Calculated properties

- Ca2MnIr3 (R-3m): r2SCAN meta-GGA ΔH_f -0.50 eV per atom
- BaPdCuAl5 (P4mm): r2SCAN meta-GGA shear elastic modulus 41 GPa, elastic modulus 104 GPa
- LiAsF6·H2O (Imma): r²SCAN+rVV10 volumetric mass density 3.09 g/cm^3, energy relative to competing phases -2 meV/atom, atomization energy per atom 3.80 eV per atom
- Cu (Fm-3m), (111) surface: r²SCAN+rVV10 workfunction 4.96 eV; vs experimental value: work function 4.88 eV (fcc, single crystal, (111) face)
- chalcopyrite lithium indium diselenide: full matrix elements in PBEsol, on HSE06's bands mobility of electrons from a full-matrix-element calculation 230 cm² V⁻¹ s⁻¹
- NaCl-type strontium telluride: HSE06 with spin-orbit coupling where it matters, over all directions conduction-band effective mass 0.35 mₑ
- ordered Cd0.8Zn0.2S (Cmc2_1): r²SCAN+rVV10 compression modulus 66 GPa
- antiperovskite Ca3BiN (211) (Pm-3m): r2SCAN meta-GGA γ_surf 1.02 J m⁻²